Calculated properties

When a neutral Au-on-Cs antisite (Au$_\text{Cs}$) in orthorhombic BiAuCs$_{2}$ in Cmcm, #63 (32-atom supercell, referenced to the pure elements) is calculated with DFT-r2SCAN, the ΔE$_{f}$ is 1.12 eV.

We ran DFT-PBEsol on the neutral Al vacancy (V$_\text{Al}$) (site 1 of 4) in tetragonal Al$_{3}$P$_{2}$As in P$\bar{4}$m2, #115 (48-atom supercell, referenced to the pure elements) and found that its ΔE$_{f}$ is 4.97 eV.

When the neutral N vacancy (V$_\text{N}$) in orthorhombic Ga$_{2}$Ta$_{4}$N in Pbam, #55 (28-atom supercell, referenced to the pure elements) is calculated with DFT-PBEsol, the ΔE$_{f}$ is 3.94 eV.

We ran SCAN+rVV10 on a neutral F self-interstitial (F$_\text{i}$) in trigonal CrSrLiF$_{6}$ in P312, #149 (27-atom supercell, referenced to the pure elements) (remark: doubtful: it includes the strain energy of another functional's geometry) and found that its ΔE$_{f}$ is -0.59 eV.